Simulation summary

| compound | symmetry | theory | mixing enthalpy with respect to R3̄m Pt₃NiS₈ and R3̄m Pd₃NiS₈ [meV atom⁻¹] |
|---|---|---|---|
| monoclinic Pd₂PtNiS₈ | #12 | r²SCAN+D3(BJ) | -0.239 |